formula  symmetry  case  functional  remark  result
HfYSb  P4/nmm, No. 129  -  TM  -  density of states N(E) averaged over approximately EF ± 0.2 eV 0.805 states/eV per atom
NiRhY3  P21/m, No. 11  (110) facet, 13.7 Å film  GAM  -  density of states N(E) averaged over approximately EF ± 0.2 eV 0.919 states/eV per atom
Au2CuSn4  C2/m  (001) surface, 11.7 Å film  HSE12  -  density of states N(E) averaged over approximately EF ± 0.2 eV 0.312 states/eV per atom
SnRh8  I4/mmm, No. 139  (001) facet, 5.8 Å film  DFT (PBEsol)  doubtful  density of states N(E) averaged over approximately EF ± 0.2 eV 1.856 states/eV per atom
Ga2ZnPdSr  I-4m2, No. 119  (100) facet, 8.7 Å film  BEEF-vdW  doubtful  density of states N(E) averaged over approximately EF ± 0.2 eV 0.590 states/eV per atom
TaTi2Si2  P4/mbm, No. 127  (100) facet, 10.0 Å film  DFT (PBEsol)  -  density of states N(E) averaged over approximately EF ± 0.2 eV 0.864 states/eV per atom
MgCa2Ba  P4/mmm, No. 123  (110) facet, 8.3 Å film  DFT (PBEsol)  -  density of states N(E) averaged over approximately EF ± 0.2 eV 1.268 states/eV per atom
Cr2As  P4/nmm, No. 129  (001) facet, 12.4 Å film  DFT (PBEsol)  -  density of states N(E) averaged over approximately EF ± 0.2 eV 0.735 states/eV per atom; spin polarization near EF -5.06 %; max. atomic spin moment ms 1.889 μB
In3Pd2Sr2  C2/m, No. 12  (001) facet, 13.9 Å film  rMS-RPBEl  -  density of states N(E) averaged over approximately EF ± 0.2 eV 0.573 states/eV per atom
Pu  Fddd, No. 70  (010) facet, 12.4 Å film  DFT (r2SCAN)  -  density of states N(E) averaged over approximately EF ± 0.2 eV 2.349 states/eV per atom
Al4NiYGe2  R-3m, No. 166  -  DFT (r2SCAN)  -  density of states N(E) averaged over approximately EF ± 0.2 eV 0.167 states/eV per atom
Ga5Rh2  C2/c, No. 15  (001) facet, 7.1 Å film  hybrid DFT (HSE06)  -  density of states N(E) averaged over approximately EF ± 0.2 eV 0.260 states/eV per atom
NiFe4  R-3m, No. 166  (10-11) facet, 4.2 Å film  DFT (LDA)  -  density of states N(E) averaged over approximately EF ± 0.2 eV 1.206 states/eV per atom; spin polarization near EF -72.36 %; max. atomic spin moment ms 2.936 μB
Bi2AsSe  R-3m, No. 166  (10-10) facet, 10.6 Å film  DFT (PBEsol)  -  density of states N(E) averaged over approximately EF ± 0.2 eV 0.309 states/eV per atom
Co2Fe2Mn3  R-3m, No. 166  (0001) facet, 13.9 Å film  DFT (PBEsol)  -  density of states N(E) averaged over approximately EF ± 0.2 eV 1.651 states/eV per atom
AuCu2  I4/mmm  (110) surface, 10.8 Å film  hybrid DFT (HSE06)  -  density of states N(E) averaged over approximately EF ± 0.2 eV 0.243 states/eV per atom
InAgTi  P63/mmc, No. 194  (11-20) facet, 4.6 Å film  DFT (PBEsol)  -  density of states N(E) averaged over approximately EF ± 0.2 eV 1.117 states/eV per atom
PtZr2Ge  P21/m, No. 11  (010) facet, 7.8 Å film  DFT (LDA)  -  density of states N(E) averaged over approximately EF ± 0.2 eV 0.747 states/eV per atom
Cu2SiTe3  Imm2, No. 44  -  DFT (r2SCAN)  -  density of states N(E) averaged over approximately EF ± 0.2 eV 0.114 states/eV per atom
Zr2CoGa3  P63/mmc  (10-10) surface, 4.5 Å film  hybrid DFT (HSE06)  -  density of states N(E) averaged over approximately EF ± 0.2 eV 0.526 states/eV per atom; max. atomic spin moment ms 1.843 μB
GaAg2CaS4  I-42m, No. 121  (100) facet, 6.8 Å film  DFT (LDA)  -  density of states N(E) averaged over approximately EF ± 0.2 eV 0.602 states/eV per atom
YNi2Zn4  P42/mnm  (001) surface, 4.0 Å film  DFT (r2SCAN)  -  density of states N(E) averaged over approximately EF ± 0.2 eV 0.588 states/eV per atom
α-Cr  -  -  DFT (PBEsol)  -  density of states N(E) averaged over approximately EF ± 0.2 eV 0.686 states/eV per atom; average electron speed at the Fermi level 5.380 10⁵ m/s
NiCo3  P63/mmc, No. 194  (0001) facet, 7.9 Å film  hybrid DFT (HSE06)  doubtful: the cells may be in different spin or electronic states, so their differences needn't come from the stated change  density of states N(E) averaged over approximately EF ± 0.2 eV 0.216 states/eV per atom; spin polarization near EF 8.23 %; max. atomic spin moment ms 2.159 μB